Simulation summary

Ga4Ag5Ba2 in C2/m | r²SCAN | interband ε2 (3 eV): 8.2 | interband ε2 (5 eV): 4.6
Rh3YP in I4mm | r²SCAN | interband ε2 (3 eV): 14 | interband ε2 (5 eV): 5.9
TiInSe2 in R3m | r²SCAN | interband ε2 (0.5 eV): 22 | interband ε2 (0.75 eV): 35 | interband ε2 (1 eV): 28 | interband ε2 (1.25 eV): 17 | interband ε2 (1.5 eV): 12 | interband ε2 (2 eV): 7.0
MnNiIr2 in P4/mmm | r²SCAN | interband ε2 (0.5 eV): 87 | interband ε2 (0.75 eV): 75 | interband ε2 (1 eV): 53 | interband ε2 (1.25 eV): 39 | interband ε2 (1.5 eV): 37 | interband ε2 (2 eV): 34
Ti2SbN in P63/mmc | r²SCAN | interband ε2 (0.5 eV): 26 | interband ε2 (0.75 eV): 39 | interband ε2 (1 eV): 52 | interband ε2 (1.25 eV): 35 | interband ε2 (1.5 eV): 26 | interband ε2 (2 eV): 18
PdPtSn in P63/mmc | r²SCAN | interband ε2 (0.5 eV): 11 | interband ε2 (0.75 eV): 5.3 | interband ε2 (1 eV): 9.1 | interband ε2 (1.25 eV): 14 | interband ε2 (1.5 eV): 20 | interband ε2 (2 eV): 12
Ti5Al2Sn in I4/mmm | r²SCAN | interband ε2 (0.5 eV): 66 | interband ε2 (0.75 eV): 56 | interband ε2 (1 eV): 42 | interband ε2 (1.25 eV): 33 | interband ε2 (1.5 eV): 29 | interband ε2 (2 eV): 17
Ga2InZn in P4/mmm | r²SCAN | interband ε2 (3 eV): 4.5 | interband ε2 (5 eV): 0.99
Pb4La3Li2 in C2/m | r²SCAN | interband ε2 (3 eV): 15 | interband ε2 (5 eV): 6.1
Fe3Mo2B2 in Cmmm | r²SCAN | interband ε2 (3 eV): 19 | interband ε2 (5 eV): 10
InZn2Y8 in C2/m | r²SCAN | interband ε2 (0.5 eV): 55 | interband ε2 (0.75 eV): 36 | interband ε2 (1 eV): 34 | interband ε2 (1.25 eV): 28 | interband ε2 (1.5 eV): 24 | interband ε2 (2 eV): 20
SnFeMn2N in P4/mmm | r²SCAN | interband ε2 (3 eV): 14 | interband ε2 (5 eV): 8.4
VRuRhPt in Pmmm | r²SCAN | interband ε2 (3 eV): 23 | interband ε2 (5 eV): 6.1
InY6P2S3 in C2/m | r²SCAN | interband ε2 (3 eV): 6.8 | interband ε2 (5 eV): 6.8
Mg6Sc5Y in Immm | r²SCAN | interband ε2 (3 eV): 7.6 | interband ε2 (5 eV): 6.8
ZrSc2N3 in Immm | r²SCAN | interband ε2 (0.5 eV): 1.2 | interband ε2 (0.75 eV): 0.93 | interband ε2 (1 eV): 0.99 | interband ε2 (1.25 eV): 0.69 | interband ε2 (1.5 eV): 0.47 | interband ε2 (2 eV): 0.21
SnPt9Mg2 in P4/mmm | r²SCAN | interband ε2 (3 eV): 14 | interband ε2 (5 eV): 6.7
CaLa4Y3S8 in R-3m | r²SCAN | interband ε2 (0.5 eV): 40 | interband ε2 (0.75 eV): 9.7 | interband ε2 (1 eV): 4.0 | interband ε2 (1.25 eV): 2.3 | interband ε2 (1.5 eV): 1.7 | interband ε2 (2 eV): 1.9
CaMg3In2 in C2/m | r²SCAN | interband ε2 (0.5 eV): 81 | interband ε2 (0.75 eV): 58 | interband ε2 (1 eV): 42 | interband ε2 (1.25 eV): 37 | interband ε2 (1.5 eV): 38 | interband ε2 (2 eV): 28
AuV6Sb in Pm-3 | r²SCAN | interband ε2 (3 eV): 19 | interband ε2 (5 eV): 8.1
Pd2Sr2Si in C2/c | r²SCAN | interband ε2 (3 eV): 6.5 | interband ε2 (5 eV): 5.2
Ti6Ru5Ga in Immm | r²SCAN | interband ε2 (3 eV): 29 | interband ε2 (5 eV): 13
Ba3Ir3In in Cmcm | r²SCAN | interband ε2 (3 eV): 12 | interband ε2 (5 eV): 5.5
BiRhMg3 in Pmma | r²SCAN | interband ε2 (3 eV): 15 | interband ε2 (5 eV): 5.8